clean TiN(100) versus amorphous SiO2 with a surface OH density of 4.1 per nm², initial uptake of MoCl5 after the inhibitor aniline (100 Pa; a full layer wherever it stays), under 10 Pa of precursor by transition-state theory on optB88-vdW//r2SCAN+rVV10 (no better than guessing on published processes) (remark: r2SCAN+rVV10 missed its lab check on sticking probabilities; first steps on ideal surfaces, not a film's selectivity; one patch of a glass that a learned potential made; the limits are for a further step that takes 1 s or no time; the slab has a lower form; this approach missed its lab check on selectivity; uptake on SiO2 may be too low; uptake on TiN(100) is rough) → lower limit of log10 of the uptake rate on TiN(100) over that on SiO2 at 400 °C -8.9, lower limit of log10 of the uptake rate on TiN(100) over that on SiO2 at 550 °C -10.1, upper bound of the log10 uptake-rate ratio of TiN(100) to SiO2 at 400 °C -7.3, upper bound of the log10 uptake-rate ratio of TiN(100) to SiO2 at 550 °C -6.1